Computed values

Calculations on the reaction Ru(tmm)(CO)3 → Ru(tmm)(CO)2* + CO* (Ru(tmm)(CO)3 = tricarbonyl(trimethylenemethane)ruthenium) on pristine Cu(110) (1.08 nm² surface unit cell, gas-phase pressure of 10 Pa) with transition-state theory on optB88-vdW//r2SCAN+rVV10 (remark: r2SCAN+rVV10 missed its lab check on sticking probabilities; a higher saddle may lie on the way; the adsorbed molecule has a nearly broken bond; with estimated vibrations) yield a common logarithm of the forward reaction rate coefficient (per second, from the adsorbed state) at 250 °C of 5.8. With transition-state theory on r2SCAN+rVV10, we obtain for MoCl5 adsorbed on pristine Ru(10-10) (simulation cell cross-section 0.92 nm²) (remark: r2SCAN+rVV10's magnetism here may be an artefact) an Arrhenius activation energy for molecular desorption (250 °C) of 7.24 eV, a log10 of the pre-exponential factor for molecular desorption in s⁻¹ at 250 °C of 19.1, a 150 °C rate constant for desorption as the intact molecule, as log10(k/s⁻¹) of -67.3, a 250 °C rate constant for desorption as the intact molecule, as log10(k/s⁻¹) of -50.7, a 350 °C rate constant for desorption as the intact molecule, as log10(k/s⁻¹) of -39.5 and a 450 °C rate constant for desorption as the intact molecule, as log10(k/s⁻¹) of -31.5. With rev-vdW-DF2//r2SCAN+rVV10, we obtain for the reaction O-H* + Ru(tmm)(CO)3 → O-Ru(CO)3(tmm·H)* (Ru(tmm)(CO)3 = tricarbonyl(trimethylenemethane)ruthenium) at a full inhibitor layer of bis(dimethylamino)dimethylsilane (bound by SiMe2(NMe2)2 + H* → SiC4H12N* + C2H7N; 1.9 per nm²), less one molecule per cell, on native-oxide model for ruthenium consisting of a disordered RuO2 layer on Ru(0001) with 3.8 OH per square nanometre (simulation cell cross-section 1.57 nm²) (remark: not checked against measurements; from a constrained structure, not a true saddle; its electronic state is in doubt; one patch of a glass that a learned potential made; the true top may be higher) an energy of the transition state with respect to the separated reactants of 0.23 eV and a ΔE_TS, inhibited minus uninhibited surface, each at its best site of 0.13 eV. With r2SCAN+rVV10, we obtain for dimethylbis(methylcyclopentadienyl)hafnium adsorbed on amorphous MoO3 with an OH density of 4.1 nm⁻², as a model of native Mo oxide (simulation cell cross-section 1.46 nm²) (remark: one patch of a glass that a learned potential made) a shortest C–H distance between the molecule and the surface (C in the molecule, H in the surface) of 2.36 angstrom and a total Bader charge of the adsorbed molecule of 0.14 e. Calculations on tetrakis(dimethylamido)hafnium adsorbed on a full inhibitor layer of CF3C2H4SH (bound by CF3C2H4SH → C3H4SF3* + ½ H2; 6.1 per nm²) on pristine W(110) (simulation cell cross-section 1.48 nm²) with r2SCAN+rVV10 (remark: not checked against measurements) yield an adsorption energy for molecular (undissociated) adsorption, negative if favorable of -0.60 eV. Calculations on trimethylindium adsorbed on a full inhibitor layer of aniline (bound by aniline + OH* → C6H6N* + H2O; 4.2 per nm²) on amorphous HfO2 surface bearing 6.7 OH groups per nm² (simulation cell cross-section 1.19 nm²) with transition-state theory on r2SCAN+rVV10 (remark: not checked against measurements; one patch of a glass that a learned potential made; with estimated vibrations) yield an Arrhenius activation energy for molecular desorption (250 °C) of 0.55 eV, a log10 of the pre-exponential factor for molecular desorption in s⁻¹ at 250 °C of 16.3, a 150 °C rate constant for desorption as the intact molecule, as log10(k/s⁻¹) of 9.7, a 250 °C rate constant for desorption as the intact molecule, as log10(k/s⁻¹) of 11.0 and a 350 °C rate constant for desorption as the intact molecule, as log10(k/s⁻¹) of 11.8. With transition-state theory on r2SCAN+rVV10, we obtain for the reaction Ru(tmm)(CO)3 → C7H5O3Ru* + H* (by C-H scission, and then H2O leaves to the gas; Ru(tmm)(CO)3 = tricarbonyl(trimethylenemethane)ruthenium) at a full inhibitor layer of aniline (bound by aniline + OH* → C6H6N* + H2O; 3.6 per nm²) on wurtzite CoO(0001) with 5.7 bridging OH per nm² (a model of native cobalt oxide) (1.40 nm² surface unit cell, gas-phase pressure of 10 Pa) (remark: not checked against measurements; an upper limit; from a constrained structure, not a true saddle; other bonds change too; with estimated vibrations) a log10 of the reverse rate constant in s⁻¹ at 250 °C of 11.2. Calculations on the reaction MoO2Cl2 → MoO2Cl2* (between the inhibitors) at a full inhibitor layer of butanethiol (bound by BuSH → C4H9S* + ½ H2; 6.5 per nm²), less one molecule per cell, on pristine (110) surface of NiAl (simulation cell cross-section 0.92 nm²) with optB88-vdW//r2SCAN+rVV10 (remark: not checked against measurements; the reference layer relaxed to a lower form; the top may be a constrained point on the way into the layer) yield an energy of the transition state with respect to the separated reactants of -0.13 eV. Calculations on the reaction O-[C3H9Si]* + TiBr4 → O-TiBr3* + [C3H9Si]Br at a full inhibitor layer of (dimethylamino)trimethylsilane (bound by SiMe3(NMe2) + H* → SiC3H9* + C2H7N; 2.8 per nm²) on amorphous SiO2 surface bearing 4.1 OH groups per nm² (1.45 nm² surface unit cell, gas-phase pressure of 10 Pa) with transition-state theory on ωB97M-V//r2SCAN+rVV10 (remark: not checked against measurements; one patch of a glass that a learned potential made; the slab has a lower form; with estimated vibrations) yield a base-10 logarithm of the per-site net rate in s⁻¹ at 250 °C, assuming no competing reactions of -13.8, a base-10 logarithm of the per-site net rate in s⁻¹ at 400 °C, assuming no competing reactions of -11.0 and a base-10 logarithm of the per-site net rate in s⁻¹ at 550 °C, assuming no competing reactions of -9.1. Calculations on tricarbonyl(trimethylenemethane)ruthenium adsorbed on a full inhibitor layer of aniline (bound by aniline → aniline*; 1.3 per nm²), less one molecule per cell, on pristine Ir(111) (simulation cell cross-section 1.59 nm²) with transition-state theory on rev-vdW-DF2//r2SCAN+rVV10 (remark: not checked against measurements; with estimated vibrations) yield an Arrhenius activation energy for molecular desorption (250 °C) of 2.86 eV, a 150 °C rate constant for desorption as the intact molecule, as log10(k/s⁻¹) of -15.2, a 250 °C rate constant for desorption as the intact molecule, as log10(k/s⁻¹) of -8.7 and a 350 °C rate constant for desorption as the intact molecule, as log10(k/s⁻¹) of -4.3. With rev-vdW-DF2//r2SCAN+rVV10, we obtain for the reaction HfCp(NMe2)3 → Hf(C5H5)(NMe2)2* + NMe2* (HfCp(NMe2)3 = (cyclopentadienyl)tris(dimethylamido)hafnium) on pristine (100) surface of TiC (simulation cell cross-section 1.21 nm²) (remark: r2SCAN+rVV10 missed its lab check on barriers; a higher saddle may lie on the way; crowded by its periodic images; the saddle covers only part of the step; the saddle may be that of another motion) an E_a from the adsorbed state of 0.39 eV and an energy of the transition state with respect to the separated reactants of -0.96 eV. Calculations on tricarbonyl(trimethylenemethane)ruthenium adsorbed on a full inhibitor layer of (dimethylamino)trimethylsilane (bound by SiMe3(NMe2) + H* → SiC3H9* + C2H7N; 3.4 per nm²) on Si(100)-(2×1), with one OH and one H on each dimer, and every OH on the same side of the row (1.18 nm² cell) with rev-vdW-DF2//r2SCAN+rVV10 (remark: not checked against measurements) yield an adsorption energy for molecular (undissociated) adsorption, negative if favorable of -0.34 eV. Calculations on the reaction Ru(cymene)(chd) → C16H21Ru* + H* (by C-H scission; Ru(cymene)(chd) = (1,3-cyclohexadiene)(p-cymene)ruthenium) on pristine Pt(111) (simulation cell cross-section 1.07 nm²) with RPBE//r2SCAN+rVV10 (remark: r2SCAN+rVV10 missed its lab check on barriers; a higher saddle may lie on the way; crowded by its periodic images; its electronic state is in doubt; the adsorbed molecule has a nearly broken bond) yield an E_a from the adsorbed state of 0.85 eV. Calculations on the reaction MoOCl3* + H2 → MoHCl3(OH)* on amorphous Ta2O5 with an OH density of 4.7 per nm², holding the product of O-H* + MoOCl4 → O-MoOCl3* + HCl (simulation cell cross-section 1.27 nm²) with r2SCAN+rVV10 (remark: one patch of a glass that a learned potential made; the precursor's own reaction is doubtful; the slab has a lower form) yield a Bader partial charge on the reacting Mo atom in the transition-state structure of 2.48 e and a Bader partial charge on the reacting O atom in the transition-state structure of -0.87 e. Calculations on Co(CO)3(NO) adsorbed on pristine (100) surface of TiN (1.16 nm² surface unit cell, gas-phase pressure of 10 Pa) with transition-state theory on rev-vdW-DF2//r2SCAN+rVV10 (remark: not checked against measurements; its electronic state is in doubt; the adsorbed molecule has a nearly broken bond) yield a log10 θ_mol,eq (fractional, non-reactive) at 250 °C of 0.0. Calculations on the reaction Ru(tmm)(CO)3 → Ru(CO)3* + tmm* (Ru(tmm)(CO)3 = tricarbonyl(trimethylenemethane)ruthenium) on Mo(110) with a (2×1) array of threefold-coordinated O adatoms at a coverage of 0.5 ML (simulation cell cross-section 1.12 nm²) with rev-vdW-DF2//r2SCAN+rVV10 (remark: r2SCAN+rVV10 missed its lab check on barriers; crowded by its periodic images) yield an energy of the transition state with respect to the separated reactants of -0.21 eV and a maximum activation energy from any minimum along the reaction path of 0.87 eV. Calculations on the initial uptake of bis(ethylcyclopentadienyl)ruthenium with no inhibitor on bare Ir(111) versus methylated amorphous SiO2 (a model of SiOCH), with 2.8 Si-CH3 and 1.4 OH per nm² (precursor gas at 10 Pa) with transition-state theory on rev-vdW-DF2//r2SCAN+rVV10 (no better than guessing on published processes) (remark: this method missed its lab check on sticking probabilities; first steps on ideal surfaces, not a film's selectivity; one patch of a glass that a learned potential made; the slab may have a lower form; this approach missed its lab check on selectivity; uptake on Ir(111) may be too high; uptake on SiOCH may be too high) yield a log10 of the Ir(111)/SiOCH uptake rate ratio at 250 °C of 17.8 and a log10 of the Ir(111)/SiOCH uptake rate ratio at 350 °C of 15.0. Calculations on the reaction Ru(dmbd)(CO)3 → Ru(dmbd)(CO)2* + CO (Ru(dmbd)(CO)3 = tricarbonyl(2,3-dimethylbutadiene)ruthenium) on 4H-SiC(0001) with 1 ML of OH (one atop each surface Si) (simulation cell cross-section 0.98 nm²) with ωB97M-V//r2SCAN+rVV10 (remark: r2SCAN+rVV10 missed its lab check on barriers; from a constrained structure, not a true saddle; on the hexagonally stacked one of this polytype's two terraces) yield an E_a from the adsorbed state of 1.94 eV and an energy of the transition state with respect to the separated reactants of 1.28 eV. Calculations on tetraisopropoxohafnium adsorbed on distorted bare cubic TaN(100) surface (1.54 nm² surface unit cell, gas-phase pressure of 10 Pa) with transition-state theory on rev-vdW-DF2//r2SCAN+rVV10 (remark: not checked against measurements; a structure isn't fully relaxed; its electronic state is in doubt; the ideal slab's distortion is peculiar to this cell) yield a log10 θ_mol,eq (fractional, non-reactive) at 250 °C of 0.0. With transition-state theory on r2SCAN+rVV10, we obtain for the reaction O-[C6H12BO2]* + MoO2Cl2 → O-MoO2Cl* + [C6H12BO2]Cl at a full inhibitor layer of pinacolborane (bound by HBpin + H* → BC6H12O2* + H2; 2.7 per nm²) on amorphous Al2O3 with 7.2 OH per nm² (1.11 nm² cell, gas at 10 Pa) (remark: not checked against measurements; an unconfirmed saddle; one patch of a glass that a learned potential made; the slab has a lower form; with estimated vibrations) an activation energy for reaction out of the adsorbed state from the Arrhenius equation at 400 °C of 0.81 eV, a log10 A (s⁻¹), reaction from the adsorbed state, 400 °C of 11.6, a common logarithm of the forward reaction rate coefficient (per second, from the adsorbed state) at 400 °C of 5.5, a log10 of the reverse rate constant in s⁻¹ at 400 °C of 11.0 and a log10 of the reaction probability per impingement at T = 400 °C of -7.5.